When O3(ads) on Cl-precovered Ru(0001) with an Cl areal density of 5.9 × 10^14 cm⁻² (supercell area of 1.02 nm²) is calculated with RPBE//rev-vdW-DF2 (remark: the same calculation in rev-vdW-DF2 missed its lab check on clean surfaces; an adsorbed state may be short-lived; it may split as it lands), the adsorption energy (negative values indicate binding) is -1.86 eV.